Computed values

Mn on Hf's site in HfSiO4 (space group I41/amd) (net spin 4 μB at charge -1 and 5 μB at charge -2) was studied in r²SCAN (remark: such energies were too low in their lab check), where its vertical PL energy, conduction band electron captured by the defect at q = -1 equals 2.20 eV, its vertical photoionisation energy for electron release from charge state -2 equals 4.52 eV, its vertical emission energy for radiative hole capture at charge state -2 equals 1.47 eV and its vertical excitation energy from the VBM to the defect level, initial charge state -1 equals 3.80 eV. Within r2SCAN+rVV10, the reaction Cd* + 2 F* + 2 HCl(g) → Cd vacancy + CdCl2(g) + 2 HF(g) at a top Cd atom (originally bonded to 7 F) on (111) facet of CdF2 (1.50 nm² supercell) (remark: this method missed its lab check on which materials etch) is found to have an overall reaction energy per removed atom of 3.13 eV. The reaction AsH2C(CH3)3(g) → AsHC(CH3)3* + H* (dissociative adsorption) at the two atoms of one dimer (bare Ge and bare Ge) on Ge(001)-(2×1) with all other surface sites capped by Cl (2.56 nm² supercell) was studied in transition-state theory on HSE06-D3(BJ)//r2SCAN+rVV10 (remark: r2SCAN+rVV10 missed its lab check on barriers), where its lg(k/s⁻¹), adsorbed state → TS, at 300 °C equals 3.6, its lg(k/s⁻¹), adsorbed state → TS, at 400 °C equals 5.0 and its lg(k/s⁻¹), adsorbed state → TS, at 500 °C equals 6.0. polar orthorhombic (Pca21) HfO2 with Mg on 3.12% of the cation sites and Ta on 6.25% of the cation sites (stress-free, one quasi-random Hf29Ta2MgO64 cell) was studied in PBEsol (remark: not checked against measurements), where its B_VRH equals 214 GPa and its VRH shear modulus equals 111 GPa. Within PBEsol, He migration by the interstitial mechanism in theta-TaN (space group P-6m2) (path: the lowest for long-range travel along one line) (remark: not checked against measurements) is found to have a minimum eigenvalue of ΔPij = Pij(saddle) − ⟨Pij(ground state)⟩, averaged over orientations, P being the elastic dipole tensor (positive for expansion) of -4.1 eV, a second-largest eigenvalue of the migration dipole tensor P_sad − ⟨Pgs⟩, ground state averaged over its orientations, positive sign for dilation of 1.3 eV and a ΔP_max, largest principal elastic dipole of the transition state after subtracting the orientation-averaged ground-state dipole (positive for dilatation of the crystal) of 1.3 eV. a regular Si-Si bond adjacent to the SiO2-on-relaxed-Si0.5Ge0.5(001) interface (0.7 Å into the Si0.5Ge0.5 from interface 2, total charge 0, reaction: Si-Si + H2O → Si-OH + H-Si) was studied in r²SCAN (remark: one path at one site in one model; only H's modes are counted; not checked against measurements), where its zero-point energy correction to the forward activation energy, with hydrogen equals -0.196 eV, its ZPE(TS) − ZPE(initial state), D isotope equals -0.139 eV, its ΔZPE‡_rev (H) equals -0.092 eV, its zero-point correction to the reverse barrier with deuterium equals -0.065 eV, its reaction-energy shift from zero-point motion for ¹H equals -0.104 eV and its reaction-energy shift from zero-point motion for ²H equals -0.073 eV. an isolated W adatom on Mo(110) with 25% Cr in the top layer was studied in transition-state theory on PBEsol (remark: not checked against measurements; the added element's arrangement is assumed), where its single-path hopping rate in the most favorable direction at 25 °C equals 1.3e-10 s⁻¹, its single-path hopping rate in the most favorable direction at 100 °C equals 3.6e-06 s⁻¹, its single-path hopping rate in the most favorable direction at 250 °C equals 0.42 s⁻¹ and its single-path hopping rate in the most favorable direction at 400 °C equals 270 s⁻¹. Within LDA, zinc-doped ZrO2 in the polar Pca2_1 phase, Zn on 3.12% of cation sites with compensating V_O on 1.56% of O sites ((111)-oriented film at +2% epitaxial strain, biaxial, one Zr31ZnO63 special quasirandom structure, uniform switching in which polar layers become spacers and vice versa) (remark: the same calculation in r2SCAN+rVV10 missed its lab check; real films switch at far lower fields) is found to have an intrinsic coercive field for forward switching, from the steepest slope of the energy path of 7.3 MV/cm and an ideal coercive field from the steepest point of the switching energy profile, backward of 5.4 MV/cm. The band of the torsion of OH bonded to Hf (one mode per cell) at the reacting site before the step Hf-O-H* + SiH(NMe2)3 → Hf-O-SiH(NMe2)2* + HNMe2 (earlier: HfCl4 binds at O-H and loses Cl as HCl, then H2O replaces the grafted group's Cl with OH, releasing HCl (three times)) on (101) surface of α-cristobalite SiO2 with 4.9 Q³ silanols/nm² (1.6 nm² surface cell) was studied in r2SCAN+rVV10 (remark: less sure, as it couples to atoms that were held), where its relative contribution of the named vibration to the band equals 76 %. Within PBEsol on HSE06 geometries, substitutional magnesium on the aluminum site neighboring the copper interstitial in sapphire (aluminum oxide) (charge +1, spin 1/2, about C1 symmetry, nucleus: O with 3 Al at 1.87 to 2.08 Å, 1 Cu at 1.94 Å and 1 Mg at 2.08 Å, 1.94 Å from the atom with the most spin) is found to have a ¹⁷O hyperfine coupling (Axx + Ayy + Azz)/3 of -29.3 MHz, a ¹⁷O anisotropic hfi parameter (A∥ − a)/2 of -18.7 MHz and a local spin population from Voronoi analysis of 0.107 electrons. Substitutional silicon on the hafnium site neighboring substitutional zirconium on the hafnium site in ferroelectric orthorhombic hafnia (charge +1, spin 1/2, about C1 symmetry, nucleus: O with 1 Zr at 2.00 Å and 2 Hf at 2.13 to 2.22 Å, 2.84 Å from the atom with the most spin) was studied in HSE06 (remark: the electron may be partly the host's own), where its principal component of A(¹⁷O) with the smallest absolute value equals -0.57 MHz, its ¹⁷O HFC principal value Aii (second largest in magnitude) equals -0.68 MHz, its principal component of A(¹⁷O) with the largest absolute value equals -13.5 MHz and its core contribution to the ¹⁷O Fermi contact term equals 3.44 MHz. Within r2SCAN+rVV10, 2-atom Ti nanocluster on bare Si-Co-Si-terminated CoSi2(111) (lowest-energy structure lying parallel to the surface) is found to have a closest Ti···Ti contact within the cluster of 2.60 Å, a distance to the nearest surface Co atom of 2.19 Å, a qB(cluster) of 2.13 e, a cluster-projected net spin moment, Hirshfeld scheme of 1.5 μB and a cluster adhesion energy referenced to the unrelaxed gas-phase cluster in its supported shape (positive means bound) of 9.47 eV. Within HSE06 on r2SCAN+rVV10 geometries, Ca-doped zinc-blende Zn0.67Mg0.33O (8.33% of cations replaced) (σ = 0, single SQS configuration, Zn28Mg16Ca4O48) (remark: not checked against measurements) is found to have a VBM position with the wurtzite VBM as zero, anion-aligned of -0.02 eV and a lowest unoccupied level relative to that of the wurtzite phase, aligned at the anions of -0.10 eV. The reaction Si-O + H2S → Si-SH + H-O of one molecule with one Si-O bond in OSG (SiCOH) with a Si-CH2-Si to Si-O-Si ratio of 1:3 (Si32C16O48H32 cell) (single typical site: bond length 1.62 Å, Si under attack with 4 O neighbors, departing O with 2 Si neighbors and a bond angle of 136°) was studied in rev-vdW-DF2 on r2SCAN+rVV10 geometries (remark: barely checked against measurements; the glass is a bond-switching model; probably about 0.2 eV too low, to judge by coupled cluster on molecules; leaves out any barrier to the bond's final parting), where its transition-state energy relative to the gas-phase molecule and pristine glass equals 2.19 eV and its energy barrier relative to the most stable pre-reaction complex at the bond equals 1.76 eV. Substitutional chromium on the aluminum site in wurtzite aluminum nitride (space group P63mc) (spin-polarized, total moment 4 μB at charge state -1 and 5 μB at charge state -2) was studied in r²SCAN (remark: such barriers missed their lab check, and real ones can be far lower), where its classical barrier for electron capture at charge state -1 (configuration-coordinate diagram) equals 0.02 eV and its electron capture barrier from Marcus theory (initial charge state -1) equals 0.02 eV. Interstitial H (charge +1; 3.6 Å into the amorphous Al2O3 from the interface; nearest its centre are H at 0.0 Å, O at 1.0 Å and O at 2.1 Å) in a stack of amorphous Al2O3 on amorphous In3GaZn2O8 was studied in PBEsol on HSE06 geometries (remark: atoms' shifts narrowly missed their lab check; one small model of the interface; includes a wider rearrangement of the stack), where its initial-state contribution to the defect-induced Al 2p binding-energy shift of an atom 3.0 Å from the defect's center equals 0.44 eV, its initial-state contribution to the defect-induced O 1s binding-energy shift of an atom 3.1 Å from the defect's center equals 0.24 eV, its initial-state contribution to the defect-induced Al 2p binding-energy shift of an atom 3.1 Å from the defect's center equals 0.23 eV and its initial-state contribution to the defect-induced Al 2p binding-energy shift of an atom 3.2 Å from the defect's center equals 0.36 eV. the reaction Ni(CH2CHCH2)(Cp)* → Ni(CH2CCH2)(Cp)* + H* on Ni-terminated δ-Ni2Si(100) (axes b < a < c) precovered with 3.8 Cl per nm² (supercell area of 1.05 nm²) was studied in harmonic transition-state theory on RPBE//rev-vdW-DF2 (remark: the layer rearranges into a higher form than its reference, and a lower one may exist; may be too fast, as any rise to the separated fragments isn't counted), where its log10 of the unblocked reaction probability per gas-surface encounter at 300 °C (no blocking by the layer) equals -19.2. the reaction Cu(hfac)(vtms)* + H* → Cu(vtms)* + Hhfac* on Al-terminated θ-CuAl2(001) precovered with 13.7 H per nm² (1.83 nm² cell, Hhfac: hexafluoroacetylacetone (enol), hfac: hexafluoroacetylacetonate, vtms: vinyltrimethylsilane, SiC5H12) was studied in rev-vdW-DF2 (remark: this method missed its lab check on clean surfaces' barriers; the surface itself rearranges; the layer rearranges into a higher form than its reference, and a lower one may exist; it may split as it lands; may include a further rebuilding of the surface), where its activation energy relative to the separately adsorbed reactants equals 1.92 eV. Within r2SCAN+rVV10, a surface S atom (bonded to 2 H; donating an H bond to S; 1.9 Å above the adsorbate-free surface's top heavy atom) beside reacted HCl (split into Cl (on Zn) and H (on S)) on zinc-blende ZnS(110) with one H2S per top-layer Zn, one third dissociated to SH + H (surface coverage 0.82 nm⁻²) (remark: the surface is metastable, as it has a lower form; other products may be lower) is found to have a sulfur–hydrogen bond length of 1.35 Å and a H···S distance of the donated hydrogen bond of 2.64 Å. Mn diffusion along the Σ9 (111)/(-1-15)[1-10] asymmetric tilt grain boundary in fcc Cu was studied in r²SCAN (remark: this method missed its lab check; metastable, as the host can rebuild around the defect; may depend on the cell's width), where its Em of the Mn interstitial/interstitialcy along [1-10] equals 0.92 eV and its Em of the Mn interstitial/interstitialcy along [11-2] equals 1.97 eV. Ru diffusion along the coincidence interface of Mo(001) with TiN(001) (8:9 supercell match, relative rotation 45°, with the strain (-0.7% and -0.7%) applied to TiN) was studied in RPBE (remark: the same calculation in r2SCAN missed its lab check; an idealized interface), where its ΔE for moving the solute from its most stable bulk Mo site to the segregation site (negative = downhill) equals -1.83 eV. The etch step (*N)SiF3 + HF(g) → *NH + SiF4(g) (HF breaking the last Si-N back bond, with a neighbouring group of the surface as the proton's relay; once the site has reacted with 2 HF; the site also has a dative bond to *NH2) on a-Si3N4 (NH2 areal density = 4.3 nm⁻², NH areal density = 4.3 nm⁻²) (attack on the 1.73 Å bond of Si, initially 1.61, 1.61 and 1.63 Å from its three F neighbours and 1.73 and 2.15 Å from its two N neighbours, 1.16 nm² slab cell) was studied in HSE06-D3(BJ)//r2SCAN+rVV10 with a ωB97M-V cluster correction (remark: not checked against measurements; its edge-sharing tetrahedra may be unusually reactive; one patch of a glass that a learned potential made; one site of one small amorphous model; the surface is metastable, as it has a lower form), where its reaction energy from separated reactants to separated products equals -0.39 eV, its ΔE_rxn from isolated reactants to adsorbed products (before desorption) equals -1.09 eV and its E_des of the gaseous product equals 0.70 eV. Within LAK on r2SCAN geometries, an O atom (of a hydroxyl; neighbours Zn at 2.05 Å (which has 5 O), Zn at 2.06 Å (5 O), In at 2.21 Å (6 O); H at 0.985 Å; 0.98 Å from the defect) at interstitial H (charge -1; as a hydroxyl; nearest metals In at 2.3 Å, In at 2.5 Å, Zn at 2.5 Å, Zn at 2.6 Å and Zn at 2.7 Å) in amorphous 2:1:3 indium-gallium-zinc oxide (remark: such values missed their lab check; a learned potential made the glass; metals trap two of the electrons, and in HSE06 such forms are almost never as stable as charge +1) is found to have a ¹⁷O quadrupolar coupling constant C_Q of -5.70 MHz and an asymmetry parameter of the nuclear quadrupole interaction of 0.15. a near-interfacial As DB site (backed by one In and two Ga) with chlorine added to it in the Al2O3/In0.5Ga0.5As(110) heterostructure (1.0 Å inside In0.5Ga0.5As from its lower (110) interface with Al2O3 (interface 2)) was studied in HISS (remark: one site in one model; the site was built around H, so may be tight; a lower structure may be missing; the passivant doesn't stay bonded at the defect; the defect moves or rebonds away from this site; not checked against measurements), where its E_bind of Cl (isolated-atom reference, positive = stable against loss of the atom), same charge -1 with and without the atom equals 0.27 eV.